DFT results

At the DFT (r2SCAN) level, an O atom (bonded to 1 In and 2 Zn; 3.29 Å from the defect) at interstitial H (charge -1; as H on metal; nearest metals In at 1.7 Å, Zn at 2.8 Å, Ga at 3.6 Å and Ga at 3.8 Å) in low-density amorphous InGaZnO4 (4.75 g/cm³) (remark: not checked against measurements; a learned potential made the glass; usually not the lowest form at this charge; without the cell's charged background, about 0.2 eV higher per unit of positive charge; with the core hole its sign may differ) shows an initial-state O 1s binding-energy shift (relative to its element's mean in the defect-free film) of -0.71 eV and an initial-state O 1s binding-energy shift (relative to the same atom without the defect) of -0.13 eV.